Crystal, Case, Method, Remark, Result
aqueous cleavage of the Si-O bond of Si(CH3)2-O in the ring Si(CH3)2O(SiH2O) (a cluster model of a low-k organosilicate) by HF with H3O⁺, "3 more explicit waters, c(etchant) = 1 mol/L, etchant preassembled, direct reaction with no adduct, alternative to the lowest route found", ωB97M-V/C-PCM//B3LYP-D4, this method missed its lab check, Gibbs energy barrier at 25 °C (largest rise from the reactants or any minimum reached first) 41.5 kJ/mol
the aqueous cleavage of the Hf-O bond of Hf(OH)3-OSi(OH)3 (a cluster model of a silicate of Hf) by acid hydrolysis with H3O⁺, "3 further explicit waters, etchant at 1 mol/L, hydrolysis", r2SCAN-D4/SMD//B3LYP-D4, "this method missed its lab check; the metal has fewer neighbors than in many solids, so may react far more easily than its film; the metal may hold too few waters; ωB97M-V's barriers on metals are below measured ones; forms with a further bridge, which can be much lower, were left out", "Gibbs energy barrier at 25 °C (largest rise from the reactants or any minimum reached first) 52.3 kJ/mol; log10 of the Eyring rate per bond in s⁻¹ (25 °C, 1 mol/L of etchant) 3.6"
Sn-N bond breaking at the oxidized surface of tin nitride (modeled by the cluster SnF₃-NHSn(OH)₃) by an aqueous F⁻ etchant, "with 3 extra explicit water molecules and 1 M etchant, route where the new group first attaches to the metal", LC-ωPBE-D3(BJ)/SMD//B3LYP-D4, "this method missed its lab check; a lower path may exist; the metal has fewer neighbors than in many solids, so may react far more easily than its film; the metal may hold too few waters; ωB97M-V's barriers on metals are below measured ones; forms with a further bridge, which can be much lower, were left out", "Gibbs energy barrier at 25 °C (largest rise from the reactants or any minimum reached first) 114.3 kJ/mol; log10 of the Eyring rate per bond in s⁻¹ (25 °C, 1 mol/L of etchant) -7.2"
Si-Si oxidation in the SiH(OH)₂-SiH₃ silicon cluster model by H₂O₂(aq), "3 further explicit waters, etchant at 1 mol/L, a second alternative to the lowest path found, multistep oxidation", ωB97M-V/SMD//B3LYP-D4, this method missed its lab check, Gibbs energy barrier at 25 °C (largest rise from the reactants or any minimum reached first) 99.7 kJ/mol
"aqueous WO₂(OH)-OWO₂OH + F⁻ reaction (W–O cleavage, WO₃ cluster model)", "with 3 extra explicit water molecules and 1 M etchant, route where the new group first attaches to the metal", ωB97M-V/C-PCM//B3LYP-D4, "this method missed its lab check; rough, as its top isn't a saddle; the metal has fewer neighbors than in many solids, so may react far more easily than its film; the metal may hold too few waters; ωB97M-V's barriers on metals are below measured ones; forms with a further bridge, which can be much lower, were left out", "Gibbs energy barrier at 25 °C (largest rise from the reactants or any minimum reached first) 26.4 kJ/mol; log10 of the Eyring rate per bond in s⁻¹ (25 °C, 1 mol/L of etchant) 8.2"
aqueous-phase scission of the silicon–germanium bond in SiF₃-Ge(SiH₃)₃ (a molecular model for SiGe) by the OH⁻ ion, "3 additional explicit H₂O, etchant at 1 mol L⁻¹, alternative pathway (associative) rather than the lowest found", ωB97M-V/C-PCM//B3LYP-D4, "this method missed its lab check; rough, as a constrained structure stands in for a saddle; ωB97M-V's barriers for Ge and SiGe are far above those from measured etch rates", Gibbs energy barrier at 25 °C (largest rise from the reactants or any minimum reached first) 41.6 kJ/mol
the aqueous cleavage of the Si-Si bond of Si(SiH3)2(OH)-SiH3 (a cluster model of silicon) by OH⁻, "no further explicit waters, etchant at 1 mol/L, associative path", ωB97M-V/C-PCM//B3LYP-D4, this method missed its lab check; with so few waters the barrier may be far off, "Gibbs energy barrier at 25 °C (largest rise from the reactants or any minimum reached first) 56.3 kJ/mol; log10 of the Eyring rate per bond in s⁻¹ (25 °C, 1 mol/L of etchant) 2.9"
"cleavage of the Si–O bond in Si(CH₃)(OH)₂-OSiH₃, a molecular model of low-k organosilicate glass, by aqueous HF", "with 4 extra explicit water molecules and 1 M etchant, via an associative route", PBE0-D3(BJ)/SMD//B3LYP-D4, this method missed its lab check, "Gibbs energy barrier at 25 °C (largest rise from the reactants or any minimum reached first) 68.1 kJ/mol; log10 of the Eyring rate per bond in s⁻¹ (25 °C, 1 mol/L of etchant) 0.9"
"aqueous cleavage of the Ge-Si bond of Ge(OH)2-Si on an edge of a ten-atom cage cut from silicon and capped with H, as on a (100) face, with Si elsewhere (a cluster model of SiGe) by HF2⁻", "with 3 extra explicit water molecules and 1 M etchant, via an associative route", r2SCAN-D4/SMD//B3LYP-D4, this method missed its lab check; ωB97M-V's barriers for Ge and SiGe are far above those from measured etch rates, "Gibbs energy barrier at 25 °C (largest rise from the reactants or any minimum reached first) 98.9 kJ/mol; log10 of the Eyring rate per bond in s⁻¹ (25 °C, 1 mol/L of etchant) -4.5"
"aqueous oxidation of the Si-C bond in SiF₃-CH₂SiH₃, a cluster model of SiC or SiCO, by the HO₂⁻ anion", "3 additional explicit water molecules, 1 M etchant, stepwise oxidation", PBE0-D3(BJ)/SMD//B3LYP-D4, this method missed its lab check, "Gibbs energy barrier at 25 °C (largest rise from the reactants or any minimum reached first, even off the path) 122.5 kJ/mol; log10 of the Eyring rate per bond in s⁻¹ (25 °C, 1 mol/L of etchant) -8.7"
the aqueous cleavage of the Si-N bond of Si(OH)3-NHSiH3 (a cluster model of silicon nitride) by HF, "no further explicit waters, etchant at 1 mol/L, associative path", LC-ωPBE-D3(BJ)/SMD//B3LYP-D4, this method missed its lab check; ωB97M-V's Si-N barriers are far below those from measured etch rates, "Gibbs energy barrier at 25 °C (largest rise from the reactants or any minimum reached first) 49.3 kJ/mol; log10 of the Eyring rate per bond in s⁻¹ (25 °C, 1 mol/L of etchant) 4.2"
reaction in water in which peracetic acid oxidizes the Si–Si bond of SiF₃–SiH(SiH₃)₂ (a molecular model of silicon), "3 additional explicit water molecules, 1 M etchant, stepwise oxidation", ωB97M-V/C-PCM//B3LYP-D4, this method missed its lab check, "Gibbs energy barrier at 25 °C (largest rise from the reactants or any minimum reached first) 62.6 kJ/mol; log10 of the Eyring rate per bond in s⁻¹ (25 °C, 1 mol/L of etchant) 1.8"